DFT results

Task: estimate the rev-vdW-DF2 result for adsorbed cyclo[CH2CH2CH2CH2CH2] on the Al-terminated Ni2Al3(10-11) surface.
Answer: max. C-C bond length (adsorbate) 1.55 Å

Task: estimate the rev-vdW-DF2 result for Rh(hfac)(CO)2 adsorbed on Rh(111) precovered with 10.2 Si per nm² (1.57 nm² cell, hfac: hexafluoroacetylacetonate) (remark: the surface itself rearranges).
Answer: max. C-C bond length (adsorbate) 1.54 Å and r_max(C–F), adsorbate-internal bonds 1.36 Å

Q: What does rev-vdW-DF2 give for Co(acac)3 adsorbed on Co/Si-terminated CoSi(100) precovered with 5.1 Cl per nm² (1.56 nm² cell, acac: acetylacetonate)?
A: The max. C-C bond length (adsorbate) is 1.51 Å, the d(Co–O) in the adsorbate is 1.88 Å and the d(C–O) in the adsorbate is 1.28 Å.